{"formula": "Si", "sg": "Fd-3m", "case": "cleavage through a sheet of C on Si sites in the (111) plane, 1.95 C per nm² or 1 per 4 primitive cells of the plane, neutral cell, cut between atomic planes 2.36 Å apart", "xc": "r2SCAN+rVV10 on r2SCAN geometries", "remark": "not checked against measurements; may be of another magnetic state; may depend on the slab's thickness; less certain, as the guest may lift the face's reconstruction", "change in relaxed work of separation per C atom (bulk-to-surface segregation energy, negative if embrittling) [eV]": -0.47, "change in relaxed work of separation ΔW_sep/W_sep,0 relative to the pure crystal [%]": -4.5, "relaxed cleavage energy (sum over both faces) [J/m2]": 3.15}